First-principles data

SrNb2WSe6 (P-6)
functional: r2SCAN+rVV10
theoretical EP at the smallest direct gap: 2.77 eV
theoretical absorption onset offset E_onset − Eg: 0.18 eV

germanium telluride (Cmc2₁, #36)
functional: r2SCAN+rVV10
theoretical EP at the smallest direct gap: 6.42 eV

Ga₃Rb (I4̄m2, #119)
functional: r²SCAN
theoretical EP at the smallest direct gap: 0.61 eV
theoretical absorption onset offset E_onset − Eg: 0.19 eV

ordered GeI₀.₅Cl₁.₅ (Pm, #6), gap: HSE06, wavelength: 589, thickness: 500
functional: r²SCAN
theoretical EP at the smallest direct gap: 2.24 eV

anti-Ruddlesden–Popper As₂Ba₄O
functional: r²SCAN
theoretical EP at the smallest direct gap: 2.30 eV
theoretical absorption onset offset E_onset − Eg: 0.05 eV

boron sulfide (P6₃/m, #176)
functional: r2SCAN+rVV10
theoretical EP at the smallest direct gap: 1.34 eV

AsKLi₂ (Fm3̄m, #225), gap: HSE06, wavelength: 589, thickness: 500
functional: PBE
theoretical EP at the smallest direct gap: 8.47 eV

KTe (P63/mmc)
functional: r²SCAN
theoretical EP at the smallest direct gap: 0.82 eV

B₄N₄P₄Se₃ (Cm, #8)
functional: r²SCAN
theoretical EP at the smallest direct gap: 0.00 eV

Cl₆MgRa₂ (Fm3̄m, #225), gap: HSE06, wavelength: 589, thickness: 500
functional: r2SCAN+rVV10
theoretical EP at the smallest direct gap: 0.18 eV

CrVO4-type InPO4 (Cmcm)
functional: r²SCAN
theoretical EP at the smallest direct gap: 0.13 eV

H₄PtSr (P4/mmm, #123)
functional: r²SCAN
theoretical EP at the smallest direct gap: 2.58 eV
theoretical absorption onset offset E_onset − Eg: 0.26 eV

I₂Nb₂SSe (Imm2, #44)
functional: r2SCAN+rVV10
theoretical EP at the smallest direct gap: 0.06 eV
theoretical absorption onset offset E_onset − Eg: 0.13 eV

AgLiSn₂Te₃ (R3m, #160), gap: HSE06, wavelength: 589, thickness: 500
functional: r²SCAN
theoretical EP at the smallest direct gap: 0.40 eV

potassium metaborate (R3̄c, #167), gap: HSE06, wavelength: 589, thickness: 500
functional: r2SCAN+rVV10
theoretical EP at the smallest direct gap: 0.00 eV

AlInS₄Si (Fdd2, #43)
functional: r²SCAN
theoretical EP at the smallest direct gap: 0.00 eV